Simulation summary

- orthorhombic-phase (100) Hf0.5Zr0.5O2 on top of a-SiO2, Zr atom (bonded to 6 O at 2.07 to 2.59 Å; 2.0 Å from the defect's centre; 6.1 Å into the orthorhombic Hf0.5Zr0.5O2 from the interface) at an O vacancy (charge -2; 4.5 Å into the orthorhombic Hf0.5Zr0.5O2 from the interface) in a stack: PBEsol ΔSCF on HSE06 geometries (remark: atoms' shifts narrowly missed their lab check; one small model of the interface; the alloy is an ordered stand-in) core-level Zr 3d binding-energy shift (relative to the same atom without the defect) -1.99 eV, initial-state part of the Zr 3d shift (relative to the same atom without the defect) -1.08 eV, final-state (screening) part of the Zr 3d shift (relative to the same atom without the defect) -0.91 eV
- monoclinic ZrO2 (P21/c), Sr(Zr)-C(O), charge 0, on the O site with 3 Zr at 2.05 to 2.16 Å, atom: Zr with 6 O at 1.96 to 2.33 Å and 1 C at 2.18 Å, 2.2 Å from the defect: HSE06 ΔSCF on r2SCAN geometries (remark: such values missed their lab check, which had only other elements) core-level Zr 3d binding-energy shift (relative to the perfect crystal) -0.92 eV
- a-ZrO2 on a-Al2O3, Zr atom (bonded to 4 O at 1.94 to 2.01 Å; 2.4 Å from the defect's centre; 1.1 Å into the amorphous ZrO2 from the interface) at an O vacancy (charge +2; 1.1 Å into the amorphous Al2O3 from the interface) in a stack: PBEsol ΔSCF on HSE06 geometries (remark: atoms' shifts narrowly missed their lab check; one small model of the interface) core-level Zr 3d binding-energy shift (relative to the same atom without the defect) 0.54 eV, initial-state part of the Zr 3d shift (relative to the same atom without the defect) 0.54 eV, final-state (screening) part of the Zr 3d shift (relative to the same atom without the defect) 0.00 eV